Simulation summary

rhombohedral YRhZnCd₃ in R3m
functional: PET-OMat-S (machine-learned potential)
G_Hill: 25.19 GPa
Hill Young's modulus EH: 68.76 GPa
highest Γ-point phonon frequency of the simulation cell: 260.7 cm^-1
mixing enthalpy with respect to F4̄3m YRhZn₄ and F4̄3m YRhCd₄: 26.82 meV atom⁻¹
νH: 0.365

monoclinic LiAl₂Pt₃Pd₆ in C2/m
functional: PET-OMAD-S (machine-learned potential)
G_Hill: 61.91 GPa
Hill Young's modulus EH: 166.5 GPa
highest Γ-point phonon frequency of the simulation cell: 356.8 cm^-1
mixing enthalpy with respect to P4/mmm LiPtPd₂ and P4/mmm AlPtPd₂: 1.203 meV atom⁻¹
νH: 0.345
polycrystalline longitudinal sound velocity: 4.564 km s⁻¹

Ag9Cu in C2/m
functional: PET-OMAD-S (machine-learned potential)
G_Hill: 38.14 GPa
Hill Young's modulus EH: 103.3 GPa
νH: 0.354
polycrystalline longitudinal sound velocity: 3.981 km s⁻¹
polycrystalline transverse sound velocity: 1.892 km s⁻¹
θD^el: 250.9 K

tetragonal Sc₅Co₄Pd in P4/mmm
functional: MACE-MPA-0 (machine-learned potential)
G_Hill: 51.62 GPa
Hill Young's modulus EH: 135.2 GPa
C11: 211.4 GPa
C12: 66.08 GPa
C13: 81.50 GPa
C33: 187.0 GPa

tetragonal Mg₂CdHgTe₄ in I4̄
functional: DFT (PBEsol)
G_Hill: 12.58 GPa
Hill Young's modulus EH: 34.06 GPa
C11: 48.47 GPa
C12: 33.47 GPa
C13: 33.75 GPa
C33: 49.59 GPa

CsRb3Pd2H4 in Amm2
functional: HSE06 hybrid DFT
G_Hill: 6.99 GPa
Hill Young's modulus EH: 18.03 GPa
mixing enthalpy with respect to I4/mmm Cs₂PdH₂ and I4/mmm Rb₂PdH₂: 5.222 meV atom⁻¹
νH: 0.290
polycrystalline longitudinal sound velocity: 2.433 km s⁻¹
polycrystalline transverse sound velocity: 1.324 km s⁻¹

Ga2GeTe in I-42d
functional: DFT (PBEsol)
G_Hill: 30.21 GPa
Hill Young's modulus EH: 75.81 GPa
C11: 79.06 GPa
C12: 38.28 GPa
C13: 36.94 GPa

tetragonal NbNi₄P₂ in P4₂/mnm
functional: MACE-MPA-0 (machine-learned potential)
G_Hill: 77.30 GPa
Hill Young's modulus EH: 205.4 GPa
C11: 273.7 GPa
C12: 142.2 GPa
C13: 165.4 GPa
C33: 317.6 GPa

orthorhombic TaIr₂ in Cmmm
functional: MACE-MPA-0 (machine-learned potential)
G_Hill: 155.8 GPa
Hill Young's modulus EH: 406.2 GPa
νH: 0.303
polycrystalline longitudinal sound velocity: 5.213 km s⁻¹
polycrystalline transverse sound velocity: 2.769 km s⁻¹
θD^el: 370.3 K

CrPd6Ru2 in Immm
functional: MACE-MPA-0 (machine-learned potential)
G_Hill: 72.21 GPa
Hill Young's modulus EH: 188.9 GPa
highest Γ-point phonon frequency of the simulation cell: 177.7 cm^-1
νH: 0.308
polycrystalline longitudinal sound velocity: 4.847 km s⁻¹
polycrystalline transverse sound velocity: 2.553 km s⁻¹

hexagonal Zr₃Ti₃Ge₂Si in P6̄2m
functional: PET-OMat-S (machine-learned potential)
G_Hill: 68.49 GPa
Hill Young's modulus EH: 173.9 GPa
C11: 209.6 GPa
C12: 85.12 GPa
C13: 91.55 GPa
C33: 177.6 GPa

monoclinic Mg₂Y₂Pd₈SnPb₃ in Cm
functional: SevenNet-0 (machine-learned potential)
G_Hill: 11.38 GPa
Hill Young's modulus EH: 32.73 GPa
highest Γ-point phonon frequency of the simulation cell: 235.7 cm^-1
mixing enthalpy with respect to R3̄m MgYPd₄Sn₂ and R3̄m MgYPd₄Pb₂: -2.572 meV atom⁻¹
νH: 0.439
polycrystalline longitudinal sound velocity: 3.272 km s⁻¹

monoclinic Ga₃Al₂NP₄ in Cm
functional: SevenNet-0 (machine-learned potential)
G_Hill: 31.77 GPa
Hill Young's modulus EH: 83.79 GPa
νH: 0.319
empirically predicted hardness HV: 4.797 GPa
polycrystalline longitudinal sound velocity: 5.825 km s⁻¹
polycrystalline transverse sound velocity: 3.004 km s⁻¹

rhombohedral PbSnPo₂ in R3̄m
functional: PET-MAD-S 1.6 (machine-learned potential)
G_Hill: 11.42 GPa
Hill Young's modulus EH: 31.22 GPa
C11: 55.93 GPa
C12: 22.72 GPa
C13: 37.71 GPa
C33: 42.32 GPa

SiSbSe3 in R-3
functional: PET-OMat-S+D3(BJ) (machine-learned potential)
G_Hill: 14.52 GPa
Hill Young's modulus EH: 37.73 GPa
C11: 84.83 GPa
C12: 41.57 GPa
C13: 16.39 GPa
C33: 26.01 GPa

orthorhombic Ca₂MgPAs in Cmc2₁
functional: PET-MAD-S 1.6 (machine-learned potential)
G_Hill: 33.67 GPa
Hill Young's modulus EH: 82.08 GPa
νH: 0.219
polycrystalline longitudinal sound velocity: 5.719 km s⁻¹
polycrystalline transverse sound velocity: 3.431 km s⁻¹
θD^el: 389.5 K

MgRh6SiAs3 in P-6m2
functional: PET-OMAD-S (machine-learned potential)
G_Hill: 61.46 GPa
Hill Young's modulus EH: 166.4 GPa
C11: 291.3 GPa
C12: 147.1 GPa
C13: 149.0 GPa
C33: 239.0 GPa

CdHgZn2TeSe3 in Pm
functional: GAM
G_Hill: 15.32 GPa
Hill Young's modulus EH: 40.26 GPa
highest Γ-point phonon frequency of the simulation cell: 163.8 cm^-1
mixing enthalpy with respect to Pm CdHgZn₂Te₄ and Pm CdHgZn₂Se₄: 21.23 meV atom⁻¹
νH: 0.314
polycrystalline longitudinal sound velocity: 3.185 km s⁻¹

orthorhombic Y₄Ni₃Ga in Pmm2
functional: PET-OMat-S (machine-learned potential)
G_Hill: 18.02 GPa
Hill Young's modulus EH: 49.86 GPa
highest Γ-point phonon frequency of the simulation cell: 201.0 cm^-1
νH: 0.383
polycrystalline longitudinal sound velocity: 4.008 km s⁻¹
polycrystalline transverse sound velocity: 1.743 km s⁻¹

orthorhombic Au₂ZnGeS₄ in Pmn2₁
functional: PET-OMAD-S (machine-learned potential)
G_Hill: 17.94 GPa
Hill Young's modulus EH: 46.79 GPa
highest Γ-point phonon frequency of the simulation cell: 370.2 cm^-1
νH: 0.304
polycrystalline longitudinal sound velocity: 3.103 km s⁻¹
polycrystalline transverse sound velocity: 1.646 km s⁻¹

TaAg6Pt2 in Immm
functional: EAM (force field)
G_Hill: 32.21 GPa
Hill Young's modulus EH: 89.36 GPa
highest Γ-point phonon frequency of the simulation cell: 186.4 cm^-1
νH: 0.387
polycrystalline longitudinal sound velocity: 3.558 km s⁻¹
polycrystalline transverse sound velocity: 1.526 km s⁻¹

monoclinic HfZr₃S₆Se₂ in P2/m
functional: MACE-MPA-0+D3(BJ) (machine-learned potential)
G_Hill: 23.97 GPa
Hill Young's modulus EH: 59.23 GPa
νH: 0.235

hexagonal HfV₆Ge₆ in P6/mmm
functional: DFT (PBEsol)
G_Hill: 118.5 GPa
Hill Young's modulus EH: 288.9 GPa
C11: 317.9 GPa
C12: 93.22 GPa
C13: 89.82 GPa
C33: 362.4 GPa

HfZrAs2S2 in Imm2
functional: MACE-MPA-0 (machine-learned potential)
G_Hill: 61.18 GPa
Hill Young's modulus EH: 151.5 GPa
νH: 0.238
polycrystalline longitudinal sound velocity: 5.071 km s⁻¹
polycrystalline transverse sound velocity: 2.973 km s⁻¹
θD^el: 365.6 K